Simulation summary

hybrid DFT (HSE06) gives V_O with 2 N substituting for 2 adjacent O, near the amorphous HfO2/amorphous InGa3Zn2O8 interface (distance from interface 1 into the amorphous InGa3Zn2O8: 0.7 Å) (remark: one site in one model; the glass itself may hold the carrier; involves a charge at which two N have bonded as N2 or its anion; the defect moves or rebonds away from this site; a nearby site is lower; a lower state of another sort isn't counted; includes a wider rearrangement of the stack; this method missed its lab check) an E(+6/0) − EV, with EV of amorphous InGa3Zn2O8 of 2.65 eV.